Simulation summary

compound	symmetry	system	theory	remark	result
PbAlO2H2F3	P-1, No. 2	-	r2SCAN+rVV10	-	ionisation energy of the monolayer 7.83 eV; electron affinity (EA) of a single layer 2.58 eV; monolayer thickness excluding van der Waals radii 4.18 Å; bulk interlayer spacing 4.79 Å; nearest atom-pair distance across the interlayer gap 1.67 Å
α-quartz silica	-	V_O-C_O complex	r2SCAN meta-GGA	C_O–v_O(+2) has rearranged away from the named sites; the host may rearrange around C_O–v_O(+2); a lower state of C_O–v_O(+2) may be missing; C_O–v_O(+2) may not be converged	metastable E(+3/+2) - E_VBM -0.70 eV
Sr-åkermanite (strontium magnesium disilicate)	P-421m, No. 113	neutral point defect V_O, O-rich chemical potential, lattice site 2c, frac. coords. [0, 0.5, 0.84]	r2SCAN meta-GGA	-	unrelaxed E_form 6.70 eV; change in total magnetic moment 0.0 μ_B
Hf2Al2Ca2O9	Pbcn, No. 60	point defect Sc_Hf	r2SCAN with HSE06 band edges	-	E_ZPL (electron capture, initial charge 0) 5.31 eV; dFC (electron capture, initial charge state 0) 1.29 eV; mean phonon energy ħω for electron capture at q = 0 64 meV; Huang–Rhys factor S (lower bound, electron capture, q = 0) 20.2; classical CC-diagram barrier to nonradiative electron trapping by a defect of charge 0 3.15 eV; vertical emission energy for radiative electron capture by the 0 state 4.02 eV
Heusler VCo2Si(111)	-	terminated by a half layer of Si, with Co beneath	r2SCAN meta-GGA	-	displacement of surface silicon atoms away from the middle of the slab -0.26 Å
Ca0.5Sr3.5IrO6	R-3c, No. 167	randomly substituted solid solution	r2SCAN meta-GGA	-	energy of mixing -3.4 meV per atom; interaction parameter Ω -0.086 eV per shared site; net magnetic spin moment μ_spin 0.09 μB/atom; density ρ 6.38 g/cm³; departure of the cell volume from Vegard's law (positive if larger) 0.1 %
sulvanite-type NbCu3Te4	-	hole self-trapping	r2SCAN+rVV10	no self-trapped carrier was found	polaron binding energy 0.00 eV
zircon-type scandium phosphate	-	point defect Hf_Sc	r2SCAN with HSE06 band edges	further charges may be stable	spectral width of the emission at T = 300 K (h⁺ capture, initial q = 0) 0.67 eV